Calculations on orthorhombic ordered LaMg3Si0.5Ge0.5 (space group Amm2, #38) with PET-OMat-S (machine-learned potential) (remark: without LO-TO splitting) yield a highest phonon wavenumber at q = 0 (without LO–TO splitting) of 337 1/cm.

With SCAN+rVV10, we obtain for rhombohedral Ba3SeO6 (space group R-3, #148) a ΔEf of -2.38 eV atom⁻¹.

With r2SCAN, we obtain for MgHg3STe3 (space group Pmm2) a ΔEf of -0.45 eV atom⁻¹.

With LDA, we obtain for AuAlSe2 (space group R-3m) a ΔEf of -0.48 eV atom⁻¹.

With LDA, we obtain for BaPdBN (space group P4/nmm) (remark: doubtful: it includes the strain energy of another functional's geometry) a ΔEf of -0.91 eV atom⁻¹.

Calculations on cubic ZnAuY2 (space group Fm-3m, #225) with r2SCAN yield a calculated energy gap of 0.00 eV.

Calculations on rhombohedral Mo2Zr2C3N (space group R-3m, #166) with SevenNet-l3i5 (machine-learned potential) yield a ΔEf of -0.42 eV atom⁻¹.

With r2SCAN, we obtain for Pd2PtC2 (space group C2) (-3% biaxial strain in the (010) plane) a mean density of states in a window of roughly ±0.2 eV centred on EF of 0.393 states/eV per atom, an energy difference ΔE with respect to the unstrained lattice of 13.05 meV/atom and a half-trace of the in-plane stress tensor (compression negative) of -6.040 GPa.